Formula & Case & Functional & Remark & Energy (enthalpy) relative to AbBcBbA BcCaCcB stacking [meV per unit cell] \\
\hline
parallel bilayer MoSi$_2$N$_4$ at the midpoint between the AbBcBbA BcCaCcB and AbBcBbA CaAbAaC stackings & P$_⊥$ = 4 GPa, sites bottom → top, anions uppercase & HSE06-D3(BJ) on r²SCAN+rVV10 geometries & not checked against measurements; sensitive to the layer spacing, which this method didn't relax & 31.64 \\
parallel bilayer WSi$_2$N$_4$ at the midpoint between the AbBcBbA BcCaCcB and AbBcBbA CaAbAaC stackings & P$_⊥$ = 4 GPa, sites bottom → top, anions uppercase & HSE06-D3(BJ) on r²SCAN+rVV10 geometries & not checked against measurements; sensitive to the layer spacing, which this method didn't relax & 31.52 \\